Task: estimate the r2SCAN+rVV10//rev-vdW-DF2 result for the reaction Ru(hfac)2(CO)2* → Ru(hfac)2(CO)* + CO* on Ru(0001) precovered with 5.0 O per nm² (1.59 nm² cell, hfac: hexafluoroacetylacetonate) (remark: the same calculation in rev-vdW-DF2 missed its lab check on clean surfaces' barriers; any barrier to entering the layer is left out).
Answer: transition-state energy relative to the gas-phase reactant -3.05 eV

Task: estimate the r2SCAN+rVV10//rev-vdW-DF2 result for *CH3CH2OH → *CH3CHOH + *H on C6H6*-precovered Mo(110), 1.7 C6H6* nm⁻² (1.75 nm² surface supercell) (remark: the same calculation in rev-vdW-DF2 missed its lab check on clean surfaces' barriers; any barrier to entering the layer is left out).
Answer: transition-state energy relative to the gas-phase reactant -0.23 eV

Task: estimate the optB88-vdW//rev-vdW-DF2 result for Ir(acac)(CO)2* = Ir(acac)(CO)* + CO* on Al-covered Ir(211), 4.4 Al per nm² (1.82 nm² cell, acac: acetylacetonate) (remark: the same calculation in rev-vdW-DF2 missed its lab check on clean surfaces' barriers; only an estimate, as no saddle converged).
Answer: transition-state energy relative to the gas-phase reactant -2.92 eV and ΔE_TS relative to the clean surface (gas-phase reference for both) 1.32 eV